Computed values

Within r2SCAN, Cu1 Pd3 W2 [Pmm2] is found to have a density of 14.40 g/cm³, a mean distance to the nearest neighbour of 2.640 Å, a lattice constant a of 2.718 Å, a lattice constant b of 3.946 Å, a lattice constant c of 8.067 Å and a mean distance from the Cu site to its 12 nearest neighbours of 2.712 Å.
Within r2SCAN, Al3 Ga2 P3 Sb2 [R3m] is found to have a density of 3.898 g/cm³, a mean distance to the nearest neighbour of 2.437 Å, a lattice constant a of 4.057 Å, a lattice constant c of 49.91 Å and a mean distance from the Sb site to its 4 nearest neighbours of 2.586 Å.
Co1 Fe3 Ge2 Ni2 [Fmmm] was studied in PBEsol, where its density equals 9.030 g/cm³, its mean distance to the nearest neighbour equals 2.476 Å, its lattice constant a equals 6.983 Å, its lattice constant b equals 7.022 Å, its lattice constant c equals 7.337 Å and its mean distance from the Co site to its 12 nearest neighbours equals 2.516 Å.
Within r2SCAN, Br1 Cl3 Cu2 K1 Tl1 [P1] is found to have a density of 4.155 g/cm³, a mean distance to the nearest neighbour of 2.402 Å, a lattice constant a of 6.543 Å, a lattice constant b of 6.632 Å, a lattice constant c of 6.634 Å and a mean distance from Cl to its nearest neighbour of 2.126 Å.
Within r2SCAN, Be2 Se5 Zn3 [R3m] is found to have a density of 4.924 g/cm³, a mean distance to the nearest neighbour of 2.332 Å, a lattice constant a of 3.862 Å, a lattice constant c of 47.71 Å and a mean distance from the Be site to its 4 nearest neighbours of 2.308 Å.
Within r2SCAN, La5 Mg4 Y3 [I4/mmm] is found to have a density of 4.605 g/cm³, a mean distance to the nearest neighbour of 3.408 Å, a lattice constant a of 5.438 Å, a lattice constant c of 25.81 Å, a mean distance from La to its 12 nearest neighbours of 3.657 Å and a mean distance from Y to its 12 nearest neighbours of 3.597 Å.
Within r2SCAN, Mg1 Pt2 Ti2 [Immm] is found to have a density of 10.03 g/cm³, a mean distance to the nearest neighbour of 2.608 Å, a lattice constant a of 4.386 Å, a lattice constant b of 5.512 Å, a lattice constant c of 6.987 Å and a mean distance from the Ti site to its 11 nearest neighbours of 2.874 Å.
Cs2 F5 O1 P1 [I4mm] was studied in r2SCAN, where its density equals 3.842 g/cm³, its mean distance to the nearest neighbour equals 1.974 Å, its lattice constant a equals 6.126 Å, its lattice constant c equals 9.394 Å and its mean distance from the P site to its 6 nearest neighbours equals 1.662 Å.
Within r2SCAN, Cs2 H4 Sr1 [I4/mmm] is found to have a density of 3.232 g/cm³, a mean distance to the nearest neighbour of 2.623 Å, a lattice constant a of 4.822 Å, a lattice constant c of 15.80 Å and a mean distance from the Sr site to its 6 nearest neighbours of 2.433 Å.
strontium tin oxide [Cmcm] was studied in HSE06, where its density equals 6.406 g/cm³, its mean distance to the nearest neighbour equals 2.162 Å, its lattice constant a equals 3.181 Å, its lattice constant b equals 10.78 Å, its lattice constant c equals 7.686 Å and its mean distance from Sr to its 8 nearest neighbours equals 2.597 Å. In the lab, SrSnO3 (orthorhombic, Pnma) shows a density of 6.56 g/cm³ (powder, X-ray density).
Al2TaC3 [P-3m1] was studied in PBEsol, where its density equals 7.372 g/cm³, its mean distance to the nearest neighbour equals 2.154 Å, its lattice constant a equals 3.066 Å, its lattice constant c equals 7.500 Å and its mean distance from the Al site to its 6 nearest neighbours equals 2.164 Å.
Within r2SCAN, Mg1 O3 Pt1 [Cmcm] is found to have a density of 8.760 g/cm³, a mean distance to the nearest neighbour of 2.017 Å, a lattice constant a of 3.026 Å, a lattice constant b of 9.501 Å, a lattice constant c of 7.051 Å and a mean distance from the Mg site to its 8 nearest neighbours of 2.273 Å.
Bi2 O4 Pb1 [R-3m] was studied in r²SCAN+rVV10, where its density equals 8.450 g/cm³, its mean distance to the nearest neighbour equals 2.182 Å, its lattice constant a equals 3.958 Å, its lattice constant c equals 29.95 Å and its mean distance from the Pb site to its 6 nearest neighbours equals 2.580 Å.
Within HSE06, Cl3 Cs1 I2 Rb4 [Immm] is found to have a density of 3.132 g/cm³, a mean distance to the nearest neighbour of 3.433 Å, a lattice constant a of 4.963 Å, a lattice constant b of 7.117 Å, a lattice constant c of 25.07 Å and a mean distance from I to its 6 nearest neighbours of 3.649 Å.
Within r2SCAN, CaSiPAs [I212121] is found to have a density of 3.154 g/cm³, a mean distance to the nearest neighbour of 2.431 Å, a lattice constant a of 6.684 Å, a lattice constant b of 6.720 Å, a lattice constant c of 8.160 Å and a mean distance from the Ca site to its 4 nearest neighbours of 2.935 Å.
Within r2SCAN, Ni3PdC [Pm-3m] is found to have a density of 9.142 g/cm³, a mean distance to the nearest neighbour of 2.040 Å, a lattice constant a of 3.768 Å and a mean distance from the Ni site to its 2 nearest neighbours of 1.884 Å.